DFT results

PBEsol predicts that Y2RePt3Si4 (P-4m2, no. 115) has a ΔE_f of -1.0 eV/atom.

PBEsol gives Nb2NiAl3 (P63/mmc) an average volume per atom of 15 Å³ per atom.

LDA+U predicts that NiZrO3 (R-3) has a magnetization M of 0.4 Bohr magnetons per atom.

HSE06 predicts that Hf2Ti2Hg2AlGa (Pmm2, no. 25) has a DOS near E_F (about ±0.4 eV) of 0.617 states/eV per atom.

r²SCAN predicts that a sheet of CdSnSeTe (remark: doubtful) has an IP of 4.9 eV.

PET-MAD-S 1.6 (machine-learned potential) predicts that PbSn2ZnTe4 (P4mm) has an average volume per atom of 31 Å³ per atom.

r2SCAN+D3(BJ) gives GeAsSe (Pnna, no. 52) (+4.5% uniaxial strain along [100]) a calculated electronic band gap of 1.6 eV.

r2SCAN+rVV10 gives CoCuP (F-43m, no. 216) (on the lattice of CoCuAs) a calculated electronic band gap of 0.0 eV.

MACE-MPA-0+D3(BJ) (machine-learned potential) gives Ga2SiSe (I-42d) an average volume per atom of 23 Å³ per atom.

PBEsol gives TaRu3 (Pm-3m) (on the lattice of VRu3) a single-crystal elastic constant C44 of 248.0 GPa, a Poisson's ratio (Hill) of 0.310, a longitudinal sound speed in the polycrystalline material of 6.621 km s⁻¹, a transverse acoustic velocity v_T in polycrystalline form of 3.475 km s⁻¹ and a Θ_D (elastic) of 488.7 K.

HSE06+D3 predicts that C14H24Si2 (C2/m, no. 12) has a calculated electronic band gap of 5.7 eV.

PET-OMat-S (machine-learned potential) predicts that Rb2TlBr3 (Immm, no. 71) (on the lattice of K2TlBr3) has a VRH shear modulus G of 7.33 GPa, a VRH Young's modulus of 19.55 GPa, a Poisson's ratio (Hill) of 0.334, a longitudinal sound speed in the polycrystalline material of 2.567 km s⁻¹, a transverse acoustic velocity v_T in polycrystalline form of 1.281 km s⁻¹ and a Θ_D (elastic) of 127.1 K.

HSE03 gives S (P21/c, no. 14) (-3.6% biaxial strain in the (100) plane, other dimensions held) a calculated minimum direct energy gap of 3.017 eV.

HLE17 gives Mg3ZnSe2Te2 (R3m, no. 160) a hole effective mass (harmonic mean over directions) of 0.501 m_0.

PBEsol predicts that Cd3STe2 (Imm2) (-2% biaxial strain in the (001) plane) (remark: doubtful) has a hole effective mass (harmonic mean over directions) of 0.141 m_0.

r²SCAN gives CdCu3S3Se (Pmm2, no. 25) a DOS near E_F (about ±0.2 eV) of 0.730 states/eV per atom.